Calculated properties

Formula, Symmetry, System, Functional, Result
V2Pt3S6Se4, P3m1, in the unit cell of Nb2Pt3S6Se4, PBEsol+DMFT, highest long-lived on-site d-electron moment in the paramagnetic (PM) phase 1.192 μ_B; max. instantaneous d moment 2.027 μ_B; quasiparticle mass renormalisation 1.925
CaMn2O5, Pmmn, +2% axial strain in the [001] direction, PBEsol+DMFT, highest long-lived on-site d-electron moment in the paramagnetic (PM) phase 2.877 μ_B; max. instantaneous d moment 3.090 μ_B
TaCoTe5, Cmcm, -, PBEsol+DMFT, highest long-lived on-site d-electron moment in the paramagnetic (PM) phase 0.124 μ_B; max. instantaneous d moment 1.319 μ_B; quasiparticle mass renormalisation 1.103
Co3NiAl2, Cm, -1.6% biaxial strain in the (100) plane, PBEsol+DMFT, highest long-lived on-site d-electron moment in the paramagnetic (PM) phase 0.528 μ_B; max. instantaneous d moment 1.506 μ_B; quasiparticle mass renormalisation 1.811
V2MoS6, P-1, in the unit cell of V2MoSe6, PBEsol+DMFT, highest long-lived on-site d-electron moment in the paramagnetic (PM) phase 0.797 μ_B; max. instantaneous d moment 1.901 μ_B; quasiparticle mass renormalisation 1.585
CoPtGe8, C222, -, PBEsol+DMFT, highest long-lived on-site d-electron moment in the paramagnetic (PM) phase 0.083 μ_B; max. instantaneous d moment 1.357 μ_B; quasiparticle mass renormalisation 1.053
Ti4Mo5Al, P4/mmm, -, PBEsol+DMFT, highest long-lived on-site d-electron moment in the paramagnetic (PM) phase 0.172 μ_B; max. instantaneous d moment 1.789 μ_B; quasiparticle mass renormalisation 1.149
YFe2Ge2, I4/mmm, on the lattice of YPt2Ge2, PBEsol+DMFT, highest long-lived on-site d-electron moment in the paramagnetic (PM) phase 1.400 μ_B; max. instantaneous d moment 2.180 μ_B; quasiparticle mass renormalisation 2.601
FeSi5, I4/mcm, in the unit cell of FeGa5, PBEsol+DMFT, highest long-lived on-site d-electron moment in the paramagnetic (PM) phase 0.483 μ_B; max. instantaneous d moment 1.768 μ_B; quasiparticle mass renormalisation 1.318
MnPtNi2, P4/mmm, -, PBEsol+DMFT, highest long-lived on-site d-electron moment in the paramagnetic (PM) phase 3.576 μ_B; max. instantaneous d moment 3.737 μ_B
NiGe, P63/mmc, -, PBEsol+DMFT, highest long-lived on-site d-electron moment in the paramagnetic (PM) phase 0.046 μ_B; max. instantaneous d moment 0.994 μ_B; quasiparticle mass renormalisation 1.183
Ti2BiAs, R-3m, -, PBEsol+DMFT, highest long-lived on-site d-electron moment in the paramagnetic (PM) phase 0.184 μ_B; max. instantaneous d moment 1.664 μ_B; quasiparticle mass renormalisation 1.241